First-principles data

Within GGA-PBEsol, WTi2VC4 (space group Pmm2) is found to have an average volume per atom of 10.1 Å^3/atom.
ordered In1.5Ga0.5S2Te (space group Cm) was studied in r²SCAN, where its E_form equals -0.67 eV/atom.
ZrPt3B (space group Pm-3m) was studied in r²SCAN, where its E_form equals -0.48 eV/atom.
Ba2FeO3 (space group Immm) was studied in GGA-PBEsol (remark: without LO-TO splitting), where its maximum zone-center phonon frequency (no LO-TO splitting) equals 502 cm-1.